Simulation summary

According to DFT-r2SCAN, AuNiLa2N (P4/mmm) has an absorption cross section per unit volume of a small sphere in water from 400 to 700 nm of 28 μm²/μm³ and an absorption cross section per unit volume of a small sphere in water from 700 to 1350 nm of 8.2 μm²/μm³.